DFT results

r²SCAN+rVV10 predicts that bis(hexafluoroacetylacetonato)copper adsorbed on a full inhibitor layer of aniline (bound by aniline → C6H6N* + ½ H2; 1.9 per nm²), less one molecule per cell, on clean Ru(0001) surface (A = 1.57 nm² per cell) (remark: not checked against measurements) has a molecular adsorption energy (negative if bound) of -3.77 eV.